First-principles data

When P-3m1 BaMg2Sb2(0001) on I4/mmm Sm2O2Te(102) is calculated with r²SCAN+rVV10 with HSE06 band edges (remark: 4f levels left out), the valence-band offset (BaMg2Sb2 minus Sm2O2Te) is 0.734 eV and the conduction-band offset (BaMg2Sb2 minus Sm2O2Te) is -0.125 eV. When a monoclinic Cu2SiS3(010)/tetragonal InGaSb2(112) [zincblende (110)] heterostructure, lattice match 2 is calculated with r²SCAN+rVV10 with HSE06 band edges, the valence-band offset (Cu2SiS3 minus InGaSb2) is -0.899 eV and the conduction-band offset (Cu2SiS3 minus InGaSb2) is 1.49 eV. We ran r²SCAN+rVV10 with HSE06 band edges on F-43m GaP(110) on Fd-3m MgAl2O4(110) and found that its valence-band offset (GaP minus MgAl2O4) is 3.30 eV and its conduction-band offset (GaP minus MgAl2O4) is -1.76 eV. When Pnma GdAlO3(110) on R-3c Al2O3(01-12) is calculated with r²SCAN+rVV10 with HSE06 band edges (remark: 4f levels left out), the valence-band offset (GdAlO3 minus Al2O3) is -0.285 eV and the conduction-band offset (GdAlO3 minus Al2O3) is -1.64 eV. We ran r²SCAN+rVV10 with HSE06 band edges on a monoclinic HfZrO4(001) [ferroelectric hafnia (100)]/chalcopyrite CuBS2(101) heterostructure and found that its valence-band offset (HfZrO4 minus CuBS2) is -3.12 eV and its conduction-band offset (HfZrO4 minus CuBS2) is -0.134 eV. When a cubic K2O(111)/cubic Na2S(111) heterostructure is calculated with r²SCAN+rVV10 with HSE06 band edges, the valence-band offset (K2O minus Na2S) is 1.22 eV and the conduction-band offset (K2O minus Na2S) is 0.846 eV. When an apatite Ca5P3O12F(0001)/cubic SiC2N4(111) heterostructure is calculated with r²SCAN+rVV10 with HSE06 band edges, the valence-band offset (Ca5P3O12F minus SiC2N4) is -0.634 eV and the conduction-band offset (Ca5P3O12F minus SiC2N4) is 1.35 eV. When F-43m SiC(110) on R-3m Bi2Te3(0001) is calculated with r²SCAN+rVV10 with HSE06 band edges, the valence-band offset (SiC minus Bi2Te3) is -0.868 eV and the conduction-band offset (SiC minus Bi2Te3) is 1.09 eV. We ran r²SCAN+rVV10 with HSE06 band edges on I-42m Ag2BaGeS4(001) on Fm-3m PbSe(100) and found that its valence-band offset (Ag2BaGeS4 minus PbSe) is -0.458 eV and its conduction-band offset (Ag2BaGeS4 minus PbSe) is 0.857 eV. We ran r²SCAN+rVV10 with HSE06 band edges on a hexagonal AlN(11-20)/trigonal CaCd2P2(0001) heterostructure and found that its valence-band offset (AlN minus CaCd2P2) is -2.00 eV and its conduction-band offset (AlN minus CaCd2P2) is 2.03 eV. We ran r²SCAN+rVV10 with HSE06 band edges on a cubic MgTe2(100)/tetragonal SnO2(100) heterostructure and found that its valence-band offset (MgTe2 minus SnO2) is 3.26 eV and its conduction-band offset (MgTe2 minus SnO2) is 2.15 eV. We ran r²SCAN+rVV10 with HSE06 band edges on an orthorhombic KAs(001)/hexagonal GdInO3(10-10) heterostructure (remark: 4f levels left out) and found that its valence-band offset (KAs minus GdInO3) is 2.42 eV and its conduction-band offset (KAs minus GdInO3) is 0.225 eV. We ran r²SCAN+rVV10 with HSE06 band edges on a hexagonal InGaO3(0001)/hexagonal Nd2O3(0001) heterostructure (remark: 4f levels left out) and found that its valence-band offset (InGaO3 minus Nd2O3) is -1.90 eV and its conduction-band offset (InGaO3 minus Nd2O3) is -3.88 eV. We ran r²SCAN+rVV10 with HSE06 band edges on F-43m YNiSb(110) on I41/amd HfSiO4(101) and found that its valence-band offset (YNiSb minus HfSiO4) is 4.51 eV and its conduction-band offset (YNiSb minus HfSiO4) is -2.38 eV. We ran r²SCAN+rVV10 with HSE06 band edges on an orthorhombic AlO2H(100)/cubic BaS(100) heterostructure and found that its valence-band offset (AlO2H minus BaS) is -2.74 eV and its conduction-band offset (AlO2H minus BaS) is 2.04 eV. When P21/c HfO2(10-1) on P-3m1 SrZn2P2(10-11) is calculated with r²SCAN+rVV10 with HSE06 band edges, the valence-band offset (HfO2 minus SrZn2P2) is -3.30 eV and the conduction-band offset (HfO2 minus SrZn2P2) is 0.921 eV. When a cubic Li2S(110)/orthorhombic Sr2Ta2O7(010) heterostructure, lattice match 2 is calculated with r²SCAN+rVV10 with HSE06 band edges, the valence-band offset (Li2S minus Sr2Ta2O7) is 1.91 eV and the conduction-band offset (Li2S minus Sr2Ta2O7) is 1.88 eV. When P-3m1 BaMg2P2(0001) on F-43m GaP(110) is calculated with r²SCAN+rVV10 with HSE06 band edges, the valence-band offset (BaMg2P2 minus GaP) is -0.353 eV and the conduction-band offset (BaMg2P2 minus GaP) is -0.809 eV. We ran r²SCAN+rVV10 with HSE06 band edges on P-3m1 MgO2H2(0001) on R-3m B6P(01-12) and found that its valence-band offset (MgO2H2 minus B6P) is 0.772 eV and its conduction-band offset (MgO2H2 minus B6P) is 4.11 eV. We ran r²SCAN+rVV10 with HSE06 band edges on a hexagonal CdSe(11-20)/rhombohedral RbHoO2(10-14) heterostructure (remark: 4f levels left out) and found that its valence-band offset (CdSe minus RbHoO2) is 0.346 eV and its conduction-band offset (CdSe minus RbHoO2) is -3.26 eV. We ran r²SCAN+rVV10 with HSE06 band edges on a cubic perovskite RbCaF3(100)/hexagonal MoTe2(0001) heterostructure and found that its valence-band offset (RbCaF3 minus MoTe2) is -3.22 eV and its conduction-band offset (RbCaF3 minus MoTe2) is 4.29 eV. We ran r²SCAN+rVV10 with HSE06 band edges on a tetragonal SrTiN2(001)/cubic ZnSe(110) heterostructure and found that its valence-band offset (SrTiN2 minus ZnSe) is 0.444 eV and its conduction-band offset (SrTiN2 minus ZnSe) is 0.0192 eV. We ran r²SCAN+rVV10 with HSE06 band edges on R-3c AlF3(01-12) on P42/mnm MgF2(100) and found that its valence-band offset (AlF3 minus MgF2) is -0.000267 eV and its conduction-band offset (AlF3 minus MgF2) is 1.11 eV. We ran r²SCAN+rVV10 with HSE06 band edges on a cubic CeO2(111)/cubic Cs2TeCl6(111) heterostructure and found that its valence-band offset (CeO2 minus Cs2TeCl6) is -0.339 eV and its conduction-band offset (CeO2 minus Cs2TeCl6) is -0.0505 eV.